DFT results

compound; space group; method; result
IrPd5Zn6; Cmmm; r2SCAN; "field gradient Vzz (Ir) -3.41 ×10²¹ V/m²; field gradient's asymmetry (Ir) 0.29; quadrupole coupling size (Ir) 67.3 MHz; highest NQR line (Ir) 34.1 MHz"
Ba2Au3In6; P-62m; r2SCAN; "field gradient Vzz (Au) -8.06 ×10²¹ V/m²; field gradient's asymmetry (Au) 0.89"
Sr2Au2Ga; C2/c; r2SCAN; "field gradient Vzz (Au) 31.3 ×10²¹ V/m²; field gradient's asymmetry (Au) 0.23"
CaRhIr2Ga4; R-3m; r2SCAN; "field gradient Vzz (Ir) 1.26 ×10²¹ V/m²; field gradient's asymmetry (Ir) 0.00"